First-principles data

Formula, Space group, Case, Method, Calculated band gap [eV]
(LuxIn1−x)2Si2O7 (x = 0.25), "C2/m, monoclinic", disordered solid solution, HSE06, 5.01
Cu2ZnGe0.875Sn0.125S4, "I-42m, tetragonal", disordered solid solution, HSE06, 1.57
Cd2 Se1 Te1, "P3m1, trigonal", -, r2SCAN+rVV10, 0.64
AgInxRh1−xO2 (x = 0.733), "R-3m, rhombohedral", disordered solid solution, HSE06, 1.71
Si1.5Ge0.5ON2, Cmc21, random alloy, HSE06, 5.90
La3Ir0.75Nb0.25O7, "Cmcm, orthorhombic", disordered solid solution, HSE06, 1.75
La5 O13 Si3, "P63/m, hexagonal", -, r2SCAN, 0.15
TaxNb1−xON (x = 0.75), "P21/c, monoclinic", disordered solid solution, HSE06, 2.98
ScVxAs1−xO4 (x = 0.25), "I41/amd, tetragonal", disordered solid solution, HSE06, 5.05
CdxZn1−xGeP2 (x = 0.125), "I-42d, tetragonal", disordered solid solution, HSE06, 1.90
InP0.622Sb0.378, F-43m, random alloy, HSE06, 0.71
Sr3V0.5P1.5O8, "R-3m, rhombohedral", disordered solid solution, HSE06, 5.47